At the ωB97M(2) with measured sublimation enthalpies and rev-vdW-DF2's formation energy of the solid level, the reaction 3 RhCl(PF3)2(g) + 11 SiH2I2(g) → Rh3Si4(s) + 11/2 SiI4(g) + 6 PF3(g) + 3/2 SiCl2(g) + 11 H2(g) (remark: the same calculation in ωB97M-V missed its lab check) shows a ΔH(298 K) of reaction of -6.19 eV.